Q: What does PBE give for HfMoCN in P-3m1, trigonal ((2+2) SL)?
A: The elastic stiffness constant C33 is 524.0 GPa, the elastic stiffness constant C44 is 145.5 GPa, the Poisson's ratio (Hill) is 0.276, the polycrystalline longitudinal sound velocity is 6.455 km/s, the transverse sound velocity v_t of the polycrystalline aggregate is 3.590 km/s and the Θ_D (elastic) is 527.3 K.

Q: What does PBE+D3(BJ) give for MoTeSe in R3m?
A: The elastic stiffness constant C33 is 62.11 GPa, the elastic stiffness constant C44 is 27.64 GPa and the Poisson's ratio (Hill) is 0.202.

Q: What does LDA give for Mo2TeSSe2 in R3m, rhombohedral ((1+1) SL)?
A: The elastic stiffness constant C33 is 48.40 GPa, the elastic stiffness constant C44 is 18.80 GPa and the Poisson's ratio (Hill) is 0.220.

Q: What does PBEsol give for CdMgO2 in P-4m2?
A: The elastic stiffness constant C33 is 133.1 GPa, the elastic stiffness constant C44 is 45.32 GPa, the maximum zone-centre vibrational frequency of the computational cell is 504.6 cm⁻¹, the Poisson's ratio (Hill) is 0.381, the polycrystalline longitudinal sound velocity is 5.445 km/s and the transverse sound velocity v_t of the polycrystalline aggregate is 2.384 km/s.

Q: What does r2SCAN give for CuAu-ordered Ga2PAs?
A: The elastic stiffness constant C33 is 129.3 GPa, the elastic stiffness constant C44 is 66.09 GPa, the Poisson's ratio (Hill) is 0.230, the theoretical Vickers hardness (H_v, empirical model) is 7.943 GPa, the polycrystalline longitudinal sound velocity is 5.622 km/s and the transverse sound velocity v_t of the polycrystalline aggregate is 3.329 km/s.